DFT results

- Ni-Zn-Ga compound Ni6Zn5Ga (P2/m): r²SCAN mean atoms-in-molecules (AIM) basin volume for Ni 12.0 Å³, mean atoms-in-molecules (AIM) basin volume for Zn 11.1 Å³, mean atoms-in-molecules (AIM) basin volume for Ga 11.8 Å³
- Mn3FeN (manganese iron nitride) (Cmmm): r²SCAN mean atoms-in-molecules (AIM) basin volume for Mn 11.9 Å³, mean atoms-in-molecules (AIM) basin volume for Fe 15.3 Å³, mean atoms-in-molecules (AIM) basin volume for N 9.5 Å³
- Na2Tl2OsO6 (sodium thallium osmium oxide) (C2/m): r²SCAN mean atoms-in-molecules (AIM) basin volume for Na 8.2 Å³, mean atoms-in-molecules (AIM) basin volume for Tl 25.6 Å³, mean atoms-in-molecules (AIM) basin volume for Os 9.2 Å³, mean atoms-in-molecules (AIM) basin volume for O 15.1 Å³
- Cd3ZnTe4 (I-42m): r2SCAN+rVV10 mean atoms-in-molecules (AIM) basin volume for Cd 24.4 Å³, mean atoms-in-molecules (AIM) basin volume for Zn 17.1 Å³, mean atoms-in-molecules (AIM) basin volume for Te 43.1 Å³
- AgCoF4 (silver cobalt fluoride) (P21/c): r2SCAN+U mean atoms-in-molecules (AIM) basin volume for Ag 18.2 Å³, mean atoms-in-molecules (AIM) basin volume for Co 7.4 Å³, mean atoms-in-molecules (AIM) basin volume for F 12.5 Å³
- Ba2CeZnS5 (barium cerium zinc sulfide) (Cmc21): r2SCAN+rVV10 mean atoms-in-molecules (AIM) basin volume for Ba 26.0 Å³, mean atoms-in-molecules (AIM) basin volume for Ce 18.4 Å³, mean atoms-in-molecules (AIM) basin volume for Zn 13.4 Å³, mean atoms-in-molecules (AIM) basin volume for S 30.2 Å³
- La5Au2Si2 (lanthanum gold silicide) (Cmce): r²SCAN mean atoms-in-molecules (AIM) basin volume for La 24.6 Å³, mean atoms-in-molecules (AIM) basin volume for Au 36.2 Å³, mean atoms-in-molecules (AIM) basin volume for Si 30.0 Å³
- Ni-Cu-Sn compound NiCu4Sn (Pmmn): r²SCAN mean atoms-in-molecules (AIM) basin volume for Ni 12.2 Å³, mean atoms-in-molecules (AIM) basin volume for Cu 12.1 Å³, mean atoms-in-molecules (AIM) basin volume for Sn 16.6 Å³